DFT results

Task: estimate the r²SCAN+rVV10 result for the band of the symmetric C-H stretch of CH3 bonded to O (3 modes per cell) at the reacting site before the step O-Hf(OMe)3* + H2O → O-Hf(OH)(OMe)2* + MeOH (earlier: Hf(OMe)4 monomer binds at O-H and loses OMe as MeOH) on α-cristobalite SiO2(101) surface with 4.9 single silanol groups per nm² (1.6 nm² cell) (remark: such values missed their lab check in r2SCAN+rVV10).
Answer: harmonic vibrational frequency (intensity-weighted average) 2987 cm⁻¹, fundamental frequency in the Morse oscillator model 2855 cm⁻¹ and harmonic frequency ω of the deuterated analog (D for H) 2138 cm⁻¹